rhombohedral TaSb3S8 (R-3m, rhombohedral) by r2SCAN+rVV10 -> rms vibrational amplitude of tantalum in the c direction at 298 K 0.150 Å, u_rms of Ta perpendicular to c at 298 K 0.086 Å, rms vibrational amplitude of antimony in the c direction at 298 K 0.141 Å, u_rms of Sb perpendicular to c at 298 K 0.093 Å, rms vibrational amplitude of sulfur in the c direction at 298 K 0.117 Å, u_rms of S perpendicular to c at 298 K 0.113 Å